First-principles data

DFT (PBEsol) run on MoRuNb (P3m1, no. 156) finished: electronic DOS in a window of about ±0.2 eV centered on the Fermi energy = 1.230 states/eV per atom, mean Fermi speed = 3.797 10⁵ m/s, modulus of rigidity (Hill average) = 97.93 GPa, Young's modulus (Voigt–Reuss–Hill average) = 260.7 GPa, C11 = 395.3 GPa, C12 = 229.0 GPa
HSE06 hybrid DFT run on TiWPtAl3 (Amm2) finished: electronic DOS in a window of about ±0.2 eV centered on the Fermi energy = 0.212 states/eV per atom
r2SCAN+rVV10 run on Pd2La2O3N (Fmmm, no. 69), fixed La2Ni2O3N cell finished: electronic DOS in a window of about ±0.2 eV centered on the Fermi energy = 0.184 states/eV per atom
DFT (PBEsol) run on Pd3YP (I4mm, no. 107) finished: electronic DOS in a window of about ±0.2 eV centered on the Fermi energy = 0.574 states/eV per atom, modulus of rigidity (Hill average) = 48.69 GPa, Young's modulus (Voigt–Reuss–Hill average) = 132.0 GPa, C11 = 185.4 GPa, C12 = 134.6 GPa, C13 = 124.6 GPa
r2SCAN meta-GGA run on Ca2Pd3In (R-3m) finished: electronic DOS in a window of about ±0.2 eV centered on the Fermi energy = 0.432 states/eV per atom
HISS run on Ga5N3As2 (R3m, no. 160), fixed Ga5N3P2 cell finished: electronic DOS in a window of about ±0.2 eV centered on the Fermi energy = 0.042 states/eV per atom
DFT (PBEsol) run on Au3In (Pm-3m) finished: electronic DOS in a window of about ±0.2 eV centered on the Fermi energy = 0.314 states/eV per atom, mean Fermi speed = 11.64 10⁵ m/s, modulus of rigidity (Hill average) = 18.27 GPa, Young's modulus (Voigt–Reuss–Hill average) = 52.56 GPa, C11 = 159.2 GPa, C12 = 133.4 GPa
HSE06 hybrid DFT run on Cu4PtLa (F-43m, no. 216) finished: electronic DOS in a window of about ±0.2 eV centered on the Fermi energy = 0.476 states/eV per atom, modulus of rigidity (Hill average) = 37.87 GPa, Young's modulus (Voigt–Reuss–Hill average) = 102.0 GPa, C11 = 163.8 GPa, C12 = 85.49 GPa, C44 = 37.04 GPa
HSE06 hybrid DFT run on Sc2InYTe2 (P4mm, no. 99), (001)-plane biaxial strain: +0.8% finished: electronic DOS in a window of about ±0.2 eV centered on the Fermi energy = 0.594 states/eV per atom
DFT (PBEsol) run on Cu3Pd4 (R3, no. 146) finished: electronic DOS in a window of about ±0.2 eV centered on the Fermi energy = 0.863 states/eV per atom, modulus of rigidity (Hill average) = 56.10 GPa, Young's modulus (Voigt–Reuss–Hill average) = 153.0 GPa, C11 = 283.9 GPa, C12 = 146.4 GPa, C13 = 132.2 GPa
r2SCAN meta-GGA run on PdHfSc2 (P4/mmm, no. 123), fixed Sc2HfCu cell finished: electronic DOS in a window of about ±0.2 eV centered on the Fermi energy = 1.115 states/eV per atom, mean Fermi speed = 2.798 10⁵ m/s, direction-averaged Drude plasma frequency = 4.088 eV, free-carrier plasma energy in the ab plane = 4.334 eV, bare c-axis plasma frequency ωp,c = 3.546 eV, (ρλ)_avg over directions = 10.35 10⁻¹⁶ Ω m²
WC run on Zn2Ni2NbTi (P-3m1, no. 164) finished: electronic DOS in a window of about ±0.2 eV centered on the Fermi energy = 0.445 states/eV per atom
HSE06+D3(BJ) run on TiF (R-3m), +2% biaxial strain in the (0001) plane (remark: doubtful: the average over energy may be far from the value at the Fermi level itself, and can even change the other way) finished: electronic DOS in a window of about ±0.2 eV centered on the Fermi energy = 0.149 states/eV per atom
OFR2 run on VNi2AgS4 (P-42m, no. 111), ε_[110] = +1.2%, uniaxial finished: electronic DOS in a window of about ±0.2 eV centered on the Fermi energy = 0.636 states/eV per atom, spin polarisation of the electronic states near the Fermi level = -78.65 %, maximum site-projected spin moment = 0.637 Bohr magnetons
AM05 run on AlFe3 (Fm-3m, no. 225) finished: electronic DOS in a window of about ±0.2 eV centered on the Fermi energy = 0.882 states/eV per atom, mean Fermi speed = 2.425 10⁵ m/s, spin polarisation of the electronic states near the Fermi level = -39.31 %, maximum site-projected spin moment = 2.321 Bohr magnetons; vs measured: ordered moment 2.14 μB (for Fe, Fe I site)
HSE03+SOC run on GaLa2Si2 (Immm, no. 71) finished: electronic DOS in a window of about ±0.2 eV centered on the Fermi energy = 0.550 states/eV per atom
DFT (PBEsol) run on WTiSi3C5 (P3m1), -0.8% uniaxial strain along [11-20] (remark: doubtful: the cells may differ in a second way, such as a distortion that only some of them made, so their differences needn't come from the stated change) finished: electronic DOS in a window of about ±0.2 eV centered on the Fermi energy = 0.270 states/eV per atom, E(ε) − E(0) = -1.080 meV atom⁻¹, uniaxial stress (+ tensile, − compressive) = -1.243 GPa
HSE06 hybrid DFT run on CoGe2 (C2/m, no. 12) finished: electronic DOS in a window of about ±0.2 eV centered on the Fermi energy = 0.342 states/eV per atom
revTPSS run on Ga2Zr3Sc (P-4m2, no. 115) finished: electronic DOS in a window of about ±0.2 eV centered on the Fermi energy = 0.833 states/eV per atom
r2SCAN-L run on Sn3Se4Te2 (P-3m1, no. 164) finished: electronic DOS in a window of about ±0.2 eV centered on the Fermi energy = 0.159 states/eV per atom
r2SCAN meta-GGA run on Ru3Ir5 (P4/mmm, no. 123) (remark: doubtful) finished: electronic DOS in a window of about ±0.2 eV centered on the Fermi energy = 0.863 states/eV per atom
DFT-LDA run on Ge7C (Amm2, no. 38), (001)-plane biaxial strain: -1.6% finished: electronic DOS in a window of about ±0.2 eV centered on the Fermi energy = 0.085 states/eV per atom, E(ε) − E(0) = 4.918 meV atom⁻¹, ⟨σ∥⟩ (tension positive) = -2.644 GPa
r2SCAN meta-GGA run on MgSc2Pd3 (P4/mmm), at 2.5 GPa (remark: doubtful) finished: electronic DOS in a window of about ±0.2 eV centered on the Fermi energy = 0.451 states/eV per atom
HSE06 hybrid DFT run on AlW (P4/nmm, no. 129) finished: electronic DOS in a window of about ±0.2 eV centered on the Fermi energy = 0.281 states/eV per atom, mean Fermi speed = 7.039 10⁵ m/s
PBEsol+SOC run on PdNiTi4 (P4/mmm, no. 123) finished: electronic DOS in a window of about ±0.2 eV centered on the Fermi energy = 0.744 states/eV per atom
DFT-LDA run on Al3IrCa (I4mm, no. 107) finished: electronic DOS in a window of about ±0.2 eV centered on the Fermi energy = 0.532 states/eV per atom
WC run on SnHgYb (P63mc, no. 186), (0001)-plane biaxial strain: +1% (remark: doubtful) finished: electronic DOS in a window of about ±0.2 eV centered on the Fermi energy = 1.011 states/eV per atom
HSE06 hybrid DFT run on Zr2HfLuN (P4/mmm, no. 123) finished: electronic DOS in a window of about ±0.2 eV centered on the Fermi energy = 0.726 states/eV per atom
DFT (PBEsol) run on AgZnZr (P4/nmm, no. 129) finished: electronic DOS in a window of about ±0.2 eV centered on the Fermi energy = 0.597 states/eV per atom, modulus of rigidity (Hill average) = 37.15 GPa, Young's modulus (Voigt–Reuss–Hill average) = 100.2 GPa, C11 = 137.1 GPa, C12 = 83.95 GPa, C13 = 103.1 GPa
HSE06 hybrid DFT run on RuPt2Mo4Nb (P-4m2, no. 115) finished: electronic DOS in a window of about ±0.2 eV centered on the Fermi energy = 0.337 states/eV per atom
r2SCAN meta-GGA run on B20 NiSi (P213), -3% biaxial strain in the (001) plane, other dimensions held finished: electronic DOS in a window of about ±0.2 eV centered on the Fermi energy = 0.278 states/eV per atom, E(ε) − E(0) = 29.10 meV atom⁻¹, ⟨σ∥⟩ (tension positive) = -14.97 GPa
DFT (PBEsol) run on Mn7Pd (Im-3m) finished: electronic DOS in a window of about ±0.2 eV centered on the Fermi energy = 1.627 states/eV per atom, spin polarisation of the electronic states near the Fermi level = 66.42 %, C11 = 135.1 GPa, C12 = 143.6 GPa, C44 = 120.3 GPa, maximum site-projected spin moment = 2.684 Bohr magnetons